First-principles data

mBJ gives CrCaNaH6 in F-43m, #216 a largest spin moment on one atom of 2.812 μB.
HSE12s predicts that a (001)-oriented film of YS (yttrium monosulphide) (~11 Å thick, outermost Y replaced by Gd) has a largest spin moment on one atom of 6.970 μB.
DFT-r2SCAN gives the double perovskite MnCoY2O6(010) surface (11.1 Å thick film) a largest spin moment on one atom of 2.733 μB.
LMBJ predicts that TiSrF5 in C2/c, #15 has a largest spin moment on one atom of 0.918 μB.
optPBE-vdW predicts that alpha-TeVO4 has a largest spin moment on one atom of 0.983 μB.
DFT-r2SCAN predicts that a sheet of CoBr2 in P-3m1 (2 layers) has a largest spin moment on one atom of 2.606 μB.
DFT-r2SCAN gives GaMnInF6 in P312, #149 a largest spin moment on one atom of 4.437 μB.
HSEsol gives a (100)-oriented film of LaVO3 (lanthanum vanadium trioxide) (~8 Å thick, outermost O replaced by Se) a largest spin moment on one atom of 1.598 μB.